Calculated properties

compound & symmetry & case & functional & remark & net moment [μB per atom] & experiment \\
\hline
Sr2CrNbO6 & C2/m & at 2 GPa & r2SCAN+rVV10 & not the ground state & 0.3 & - \\
CoS2 & Pnnm & - & LDA & - & 0.0 & CoS2 (Pa-3): saturation moment per atom = 0.31 μB \\
LaNiSb & F-43m & on the lattice of LuNiSb & HSE06 & - & 0.0 & - \\
Ba4MnZn3Ge4 & I-42m & - & BEEF-vdW & - & 0.4 & - \\
Ga3GdO6 & R3 & +1.2% uniaxial strain along [0001] & MGGAC & - & 0.7 & - \\
Co2HfIn & Immm & - & mBEEF & - & 0.4 & - \\
FeCo4 & R-3m & on the lattice of IrCo4 & r2SCAN & - & 2.1 & unstrained Fe0.2Co0.8 (alloy): saturation moment per atom = 1.95 μB \\
F4MoN2 & P-1 & - & N12-SX & - & 0.3 & - \\
Co4Mn & I4/m & - & PBEsol & doubtful & 0.5 & - \\
Ag2MnS3SeSi & Cm & - & r2SCAN & - & 0.6 & - \\
HfZrMoCo & P4mm & on the lattice of HfZrMoRh & vdW-DF2 & - & 0.1 & - \\
Ir3Co & Pm-3m & on the lattice of Ir3Rh & PBEsol+SOC & - & 0.0 & - \\